amorphous Ga-Zn-O with Ga:Zn = 2:1, Ga atom (bonded to 4 O; 3.81 Å from the defect) at an O vacancy (charge +2; the missing O was bonded to 3 Ga; nearest metals Ga at 2.0 Å, Ga at 2.2 Å, Ga at 2.4 Å, Zn at 3.1 Å and Ga at 3.1 Å)
functional: r²SCAN
remark: not checked against measurements; a learned potential made the glass; without the cell's charged background, about 0.2 eV higher per unit of positive charge; with the core hole its sign may differ
Ga 1s XPS binding energy shift (initial-state approximation) referenced to the mean of all Ga sites in the defect-free film: -0.11 eV
defect-induced initial-state shift in the Ga 1s binding energy of the same atom: 0.09 eV

*CHOH decomposition to *CH + *OH over the Si-terminated (021) facet of ZrSi$_{2}$ (lattice constants c < a < b)
functional: RPBE//rev-vdW-DF2
transition-state energy relative to the adsorbed reactant: 0.88 eV

clean c-TaN(100) with a distorted structure, Hf atom (bonded to 3 N and 5 C, and to N of the surface) of intact adsorbed HfCp(NMe2)3, adsorption density 0.65 nm⁻²
functional: RPBE ΔSCF on r2SCAN+rVV10 geometries
remark: its lab check passed, but had no case like this; the thin slab distorts; the surface is metastable, as it has a lower form; the slab is probably too thin, so it may be 0.4 eV off; its calibration, in a metal, may not carry over; a bond of the surface opens; less sure for a transition metal in a compound
binding energy of the Hf 4f7/2 photoemission line (zero at the Fermi level, calibrated using one measured line): 15.63 eV

tmm adsorbed on Si-terminated tetragonal MoSi2(112), tmm: trimethylenemethane
functional: r2SCAN+rVV10//rev-vdW-DF2
remark: the same calculation in rev-vdW-DF2 missed its lab check
formation energy w.r.t. CH$_{4}$(g) + H$_{2}$(g): 3.13 eV

O_i in a supercell of m-ZrO$_{2}$(010) between TiN(001) electrode slabs with an added 5.5 O per nm², 2.4 Å into the electrode, measured from interface 1, 9.2×10¹³/cm²
functional: LAK
remark: one site in one model; the defect moves or rebonds away from this site
Q$_{Bader}$(O): -1.42 e

gas-phase LuH$_{2}$ fragmenting into LuH and atomic hydrogen
functional: B2GP-PLYP-D3(BJ)//ωB97X-D3(BJ)
remark: not checked against measurements
BDE at 0 K: 2.16 eV

bare TiSi$_{2}$(001) in the C54 phase, reaction Ru(tmm)(CO)3 → Ru(CO)3* + tmm* (Ru(tmm)(CO)3 = tricarbonyl(trimethylenemethane)ruthenium) at a full inhibitor layer of pyridine (bound by pyridine → C5H4N* + H*; 3.8 per nm²), less one molecule per cell,, A = 1.57 nm², P = 10 Pa
functional: transition-state theory on optB88-vdW//r2SCAN+rVV10
remark: not checked against measurements; an upper limit; from a constrained structure, not a true saddle; the final products' energy is unknown; the inhibitors move aside, over an unknown barrier; the slab has a lower form; the true top may be higher; with estimated vibrations
log10 of the net turnover frequency in s⁻¹ at 150 °C, neglecting competing reactions: -15.3
log10 of the net turnover frequency in s⁻¹ at 250 °C, neglecting competing reactions: -12.8
log10 of the net turnover frequency in s⁻¹ at 350 °C, neglecting competing reactions: -11.1

monoclinic zirconium oxide [P2$_{1}$/c], La$_{Zr}$, charge 0, spin 1/2, about C1 symmetry, nucleus: O with 1 O at 2.10 Å and 4 Zr at 2.21 to 2.47 Å, 2.1 Å from the atom with the most spin
functional: DD-PBE0 on HSE06 geometries
remark: a lower, rearranged state exists
isotropic hyperfine interaction with the oxygen-17 nucleus: -68.7 MHz
oxygen-17 anisotropic hyperfine constant b, defined by A∥ = a + 2b: -72.9 MHz
¹⁷O quadrupolar coupling constant C$_{Q}$: -7.14 MHz
atomic spin population (Voronoi partitioning): 0.452 electrons